Calculated properties

MACE-MPA-0 (machine-learned potential) run on YZrGe (I4/mmm), (100) surface, 8.2 Å film finished: surface energy = 1.36 J/m2
DFT (r2SCAN) run on (010) As6Ca3HfSc2 surface (C2/m), slab thickness = 11.8 Å finished: surface energy = 0.81 J/m2
hybrid DFT (HSE06) run on (001) AgAl surface (Fd-3m), slab thickness = 10.0 Å (remark: doubtful: it includes the strain energy of another functional's geometry) finished: surface energy = 1.03 J/m2
DFT (r2SCAN) run on (010) ClCsHORb surface (Cm), slab thickness = 10.8 Å finished: surface energy = 0.38 J/m2
hybrid DFT (HSE06) run on (010) Cd2SeTe2Zn surface (Cmc21), slab thickness = 11.4 Å finished: surface energy = 0.24 J/m2
hybrid DFT (HSE06) run on (010) BiO4Ta surface (Cm), slab thickness = 5.9 Å finished: surface energy = 0.46 J/m2
vdW-DF3-opt2 run on (001) GeSc2 surface (P4/nmm), slab thickness = 14.8 Å (remark: doubtful: it includes the strain energy of another functional's geometry) finished: surface energy = 1.10 J/m2
DFT-LDA run on (100) NbRu3 surface (I4/mmm), slab thickness = 7.7 Å (remark: doubtful: it includes the strain energy of another functional's geometry) finished: surface energy = 3.15 J/m2
PET-OMat-S (machine-learned potential) run on (100) CrCu8 surface (I4/mmm), slab thickness = 7.6 Å finished: surface energy = 1.67 J/m2
r²SCAN+SOC run on (110) BiGaSr surface (Pnma), slab thickness = 8.4 Å finished: surface energy = 0.55 J/m2
PBEsol+SOC run on (11-20) Ce2O2S surface (P-3m1), slab thickness = 3.9 Å finished: surface energy = 1.02 J/m2
DFT (r2SCAN) run on CoAg2Al2 (R3m), (11-20) surface, 5.6 Å film finished: surface energy = 1.10 J/m2
DFT-LDA run on (11-20) MgSc2Se surface (R-3m), slab thickness = 9.0 Å (remark: doubtful: it includes the strain energy of another functional's geometry) finished: surface energy = 1.07 J/m2
DFT (r2SCAN) run on TiMo (Pmmn), (010) surface, 7.9 Å film finished: surface energy = 2.65 J/m2
HISS run on (10-11) Al2LaY4 surface (R-3m), slab thickness = 4.5 Å (remark: doubtful: it includes the strain energy of another functional's geometry) finished: surface energy = 1.32 J/m2
hybrid DFT (HSE06) run on (11-20) AgBaZn2 surface (R-3m), slab thickness = 6.7 Å (remark: doubtful: it includes the strain energy of another functional's geometry) finished: surface energy = 0.63 J/m2
DFT-LDA run on (11-20) ordered Cd0.2Hg0.6Zn0.2Te surface (R3m), slab thickness = 4.5 Å (remark: doubtful: it includes the strain energy of another functional's geometry) finished: surface energy = 0.24 J/m2
HISS run on (100) CeNi2Si2 surface (I4/mmm), slab thickness = 4.0 Å (remark: doubtful: it includes the strain energy of another functional's geometry) finished: surface energy = 1.97 J/m2
DFT (PBEsol) run on (11-20) BrCa2H3 surface (P-3m1), slab thickness = 11.6 Å finished: surface energy = 0.57 J/m2
hybrid DFT (HSE06) run on (110) Cu2ScY surface (P4/mmm), slab thickness = 4.7 Å (remark: doubtful: it includes the strain energy of another functional's geometry) finished: surface energy = 1.16 J/m2
r²SCAN+D3(BJ)-ATM run on (001) NbSn2 surface (I4/mmm), slab thickness = 9.3 Å finished: surface energy = 1.25 J/m2
PET-MAD-S 1.6 (machine-learned potential) run on (100) Bi2Ti surface (Fddd), slab thickness = 7.2 Å finished: surface energy = 0.77 J/m2
DFT (PBEsol) run on (100) H2PdZr2 surface (I4/mmm), slab thickness = 9.5 Å finished: surface energy = 1.94 J/m2
PET-OMAD-S (machine-learned potential) run on (001) BaSe3Si surface (C2/m), slab thickness = 21.3 Å finished: surface energy = 0.11 J/m2